According to vdW-DF-C09, cubic PtRhScCd (F-43m) has a calculated E_gap of 0.0 eV.